DFT results

[r2SCAN meta-GGA] Σ3 (110) twist grain boundary in rock-salt MgO (remark: from thin grains and few k-points, so it can be tenths of an eV off; the two grains' band edges are offset, which narrows the gap): highest occupied level relative to the bulk VBM = 0.27 eV, E_LUL − E_CBM,bulk = -1.69 eV